Simulation summary

With HISS, we obtain for a regular As-As bond with added 2 F near the interface of Al2O3 on As-terminated In0.5Ga0.5As(001) (1.2 Å into the In0.5Ga0.5As from interface 1, the upper As-terminated (001) face of In0.5Ga0.5As against Al2O3) (remark: one site in one model; a metastable level in HSE06; the passivant doesn't stay bonded at the defect; includes a wider rearrangement of the stack; the same calculation in HSE06 missed its lab check) an energy of the +2/+1 transition level relative to the valence-band edge of In₀.₅Ga₀.₅As of 0.68 eV.